Calculated properties

At the MACE-MPA-0 (machine-learned potential) level, monoclinic LaInSeS (space group Pm) (remark: without LO-TO splitting) shows an ω_max(Γ) of 177 cm^-1.

According to rev-vdW-DF2, rhombohedral indium(II) telluride (space group R3m) ((0001) in-plane biaxial strain of -1.5%) has an elastic strain energy of 3.176 meV atom⁻¹ and a mean in-plane normal stress in the tension-positive convention of -0.904 GPa.

At the WC level, BaSrW2O8 (space group I-4m2) shows a mean atomic volume of 18.0 Å^3/atom.

According to DFT-LDA, orthorhombic zirconium orthogermanate (space group Cmmm) (uniaxial strain ∥ [100]: -2.25%, transverse dimensions constant) has a calculated electronic band gap of 1.42 eV.

According to PET-OMat-S+D3(BJ) (machine-learned potential), rhombohedral SrCaSeTe (space group R3m) has an elastic modulus C44 of 36.16 GPa, a ν (Hill average) of 0.243, a vL (polycrystal) of 4.162 km/s, an isotropic aggregate VS of 2.425 km/s and a θD^el of 256.2 K.

At the PET-MAD-S 1.6 (machine-learned potential) level, trigonal SrBi2O6 (space group P-31m) ((10-10) in-plane biaxial strain of +3%) shows a lowest optical phonon frequency at Γ (imaginary shown as negative) of 72.96 cm^-1.

According to rMS-RPBEl, rhombohedral In4BP5 (space group R3m) (remark: doubtful: it includes the strain energy of another functional's geometry) has an E_form of 0.02 eV/atom.

At the MACE-MPA-0 (machine-learned potential) level, cubic ScNi4Cu (space group F-43m) (P = 6 GPa) (remark: without LO-TO splitting) shows an ω_max(Γ) of 366 cm^-1.